Simulation summary

formula; symmetry; system; method; remark; result; measured
GdCoGaAl₃; Pmma, #51; -; PBE+U; -; enthalpy of formation -0.51 eV atom⁻¹; -
ordered NiGe₀.₂₅Si₀.₇₅; Pm, #6; -; DFT (PBEsol); -; DOS near EF (about ±0.2 eV) 0.276 states/eV per atom; -
In2Ga2Se3Te; P3m1; -2.4% biaxial strain in the (0001) plane; PBE+D3(BJ); -; calculated VBM–CBM gap 0.70 eV; -
SiO2; P6522; +1.5% uniaxial strain along [0001]; DFT (r2SCAN); -; "lowest optical-branch frequency at the BZ center (negative for an imaginary mode) -45.19 1/cm; ⟨ε∞⟩ 1.934; directionally averaged long-wavelength refractive index 1.391; double refraction (ne − no) 0.010"; "unstrained SiO2 (amorphous): electronic permittivity = 2.098 (extrapolated from visible refractive index, refractive index dispersion); unstrained SiO2 (amorphous, fused silica glass): refractive index = 1.458 (at 589 nm); unstrained SiO2 (quartz, P3121): size of the birefringence = 0.0091 (single crystal, at 589 nm, positive uniaxial)"
SrPbHf₂O₆; Pmm2, #25; -; MACE-MPA-0 (machine-learned potential); -; mean atomic volume 14.4 Å^3/atom; -
CdZnSSe; Pmm2; -; SevenNet-0 (machine-learned potential); -; mean atomic volume 24.8 Å^3/atom; -
CsKTeCl6; F-43m; -; DFT (PBE); -; "length of lattice vector a 10.56 Å; calculated density 2.888 g cm⁻³; average nearest-neighbour interatomic distance 2.822 Å; shortest Cl nearest-neighbour distance 2.562 Å; first-shell Cl bond distance (max.) 2.562 Å"; -
La2GaInO6; R-3; -; MACE-MPA-0 (machine-learned potential); -; lowest optical-branch frequency at the BZ center (negative for an imaginary mode) 48.40 1/cm; -
w-boron nitride; -; uniaxial [112̄0] strain of +1%; DFT (PBEsol); -; "elastic strain energy 1.595 meV per atom; uniaxial stress σ (positive in tension) 9.020 GPa"; -
TaVS₅; Cmcm, #63; at 6 GPa; rev-vdW-DF2; -; calculated VBM–CBM gap 0.00 eV; -
Cu₂CdSiSe₄; I4̄, #82; +1.2% isotropic strain within the (001) plane; DFT (PBEsol); -; "directional harmonic mean hole mass ⟨1/mh*⟩⁻¹ 0.163 m₀; elastic strain energy 1.236 meV per atom; average in-plane normal stress (+ tensile, − compressive) 0.778 GPa"; -
AlB₃N₄; Pmm2, #25; -; DFT (LDA); doubtful: it includes the strain energy of another functional's geometry; enthalpy of formation -1.31 eV atom⁻¹; -